Calculated properties

| crystal | space group | method | K0 [GPa] |
|---|---|---|---|
| La2Zn3Al6 intermetallic | P-62m, #189 | DFT (PBEsol) | 79 |